First-principles data

r2SCAN+rVV10 predicts that Au at the Pd position (next to 4 Nb and 8 Pd) in ScNbPd6 intermetallic (P4/mmm) (1 in 24) has a DOS within ~0.4 eV of EF of 0.519 states/eV per atom.
r2SCAN predicts that a neutral vacancy on the Te sublattice (5-fold site) in Pd2SnTe3Se3 (Cm) (27-atom cell) has a DOS within ~0.4 eV of EF of 0.452 states/eV per atom.
PBEsol gives Y2Pd5SiGe (P4mm) a DOS within ~0.4 eV of EF of 0.359 states/eV per atom and a ΔH_mix relative to Y2Pd5Si2 (P4/mmm) and Y2Pd5Ge2 (P4/mmm) of -1.571 meV/atom.
rMS-RPBEl predicts that PtAu4Ag intermetallic (Cmc21) has a DOS within ~0.4 eV of EF of 0.360 states/eV per atom.
r2SCAN+D3(BJ) gives a neutral vacancy on the N sublattice (next to 1 Nb and 5 Zr) in Zr5NbCN5 (P4/mmm) (48-atom cell) a DOS within ~0.4 eV of EF of 0.297 states/eV per atom.
HSE06 predicts that neutral antisite Ir on the Ga sublattice (11-fold site) in ZrIrGa5 intermetallic (P4/mmm) (28-atom cell) has a DOS within ~0.4 eV of EF of 0.267 states/eV per atom.
WC gives Pd2AgAuSb8 (palladium silver gold antimonide) (I4/mmm) a DOS within ~0.4 eV of EF of 0.398 states/eV per atom.
LDA predicts that Ga at the Pt position (site 1 of 3) in PtPdSi (platinum palladium silicide) (Pm) (1 in 12) has a DOS within ~0.4 eV of EF of 0.181 states/eV per atom.